famatinite-type Ga3AlAs4, uniaxial [100] strain of +2% | GFN1-xTB (tight binding) | strain-induced change in total energy 1.601 meV per atom | axial stress under uniaxial loading (tensile positive) 1.101 GPa
intermetallic NbCo3 in Pm-3m, in the NbIr3 lattice | PBEsol | nearest-neighbor distance averaged over all atoms 2.745 Å | average of the 12 shortest interatomic distances from the Co site 2.745 Å
NiAgCu in P3m1 | r2SCAN | average DOS within approximately ±0.2 eV of the Fermi level 0.557 states/eV per atom | spin polarization P close to the Fermi level -38.51 % | maximum spin magnetic moment on a single atom 0.504 μ_B
Ga3B2N5 in I-4m2, +3% shear deformation between [001] and [110] | LAK | calculated band gap 3.54 eV
HfPtSi2 in Pmmm | PBEsol | average DOS within approximately ±0.2 eV of the Fermi level 0.504 states/eV per atom | average v_F 5.690 10⁵ m/s
cadmium metavanadate (CdV2O6) in C2/m | PBE | electron band mass 3.73 m0
PbCdSb4O12 in P-31m | PBEsol | electron band mass 0.32 m0
ZrNiSi2 in Pmn21, +0.8% biaxial strain in the (001) plane | PBE | distance from silicon to the furthest atom in its first coordination sphere 2.971 Å | strain perpendicular to the (001) plane -0.614 %